DFT-r2SCAN gives AlAuPd₂ (P4/mmm) a shear modulus of 49.2 GPa, a Young's modulus of 134 GPa, a lateral contraction ratio ν of 0.37, a D_calc of 12 g/cm^3, an incompressibility K of 166 GPa and an AU of 0.86. DFT-r2SCAN gives Li₂O₄Te (P4₁22) a hole effective mass in the ab plane of 6.2 m₀ and an effective hole mass along the crystallographic c axis of 27 m₀. r²SCAN+rVV10 gives C10H15CaNO9P2 (P-1) a dNN(Ca–O) of 2.28 Å. r²SCAN+rVV10 predicts that C2H4N2O4 (P-1) has an energy separation ΔE to the next valence band of 0.00 eV. DFT-r2SCAN predicts that B₆K (Pm-3m) has a C11 of 363 GPa, a C12 of 27.1 GPa and a C44 of 86.4 GPa. DFT-r2SCAN predicts that CGe₂La₂Mo₂ (C2/m) has a dNN(Mo–C) of 2.03 Å, a dNN(Mo–Ge) of 2.61 Å and a dNN(La–C) of 2.76 Å. DFT-r2SCAN predicts that the 151Eu Mössbauer spectrum of EuScIn6 (P4/mmm) has a Eu isomer shift relative to EuF₃ of -8.4 mm/s, a europium nuclear quadrupole coupling e²Qq of 4.25 mm/s, a Vzz at the Eu nucleus of 3.38 ×10²¹ V/m² and a Eu quadrupolar asymmetry parameter ηQ of 0.00. r²SCAN+U predicts that LiO₅PbPu (C2/c) has a 5f-projected electron count per Pu site in the occupied bands of 4.7, a band center ε_5f − E_VBM of occupied Pu states of -1.88 eV, a 2p-projected electron count per O site in the occupied bands of 4.6 and a band center ε_2p − E_VBM of occupied O states of -2.19 eV. r²SCAN+rVV10 shifted to the HSE06 gap gives BeHgTe₂ (Pmc2₁) a refractive index na at 589 nm of 3.50, a refractive index along the b axis at 589 nm of 3.57 and a RI at 589 nm (along c) of 3.55. DFT-r2SCAN predicts that La2NiRh4Sn3 (P-4m2) has a resistivity × MFP, worst axis of 43.1 ×10⁻¹⁶ Ω m² and a current spin polarization of 36 %. DFT-r2SCAN predicts that As₄Cu₃PtSr₂ (P-4m2) has a reflectance trough wavelength of 540 nm and a minimum reflectance of the dip of 32 %. DFT-r2SCAN gives CaGaF5 (C2/c) a dNN(Ga–F) of 1.84 Å and a dNN(Ca–F) of 2.21 Å. DFT-r2SCAN predicts that La4Ti3O12 (P-1) has a C45 of -0.9 GPa, a C46 of -6.6 GPa and a C56 of 1.6 GPa. r²SCAN+rVV10 gives AuCa₂Si (R3m) a C11 of 90.1 GPa, a C12 of 20.7 GPa, a C13 of 22.4 GPa, a C33 of 27.3 GPa, a C44 of 7.8 GPa and a C14 of 2.5 GPa. r²SCAN+rVV10 predicts that CsTe₂U (P6₃/mmc) has a Vzz at the Cs nucleus of -9.51 ×10²¹ V/m², a Cs quadrupolar asymmetry parameter ηQ of 0.00, a Cs NQCC (absolute value) of 0.789 MHz, a highest Cs NQR frequency of 0.169 MHz, a Vzz at the Te nucleus of -0.104 ×10²¹ V/m² and a Te quadrupolar asymmetry parameter ηQ of 0.00. DFT-r2SCAN predicts that Ac₃Al₄Sn₂ (C2/m) has an imaginary part of the interband dielectric function at 3 eV of 16 and an imaginary part of the interband dielectric function at 5 eV of 6.4.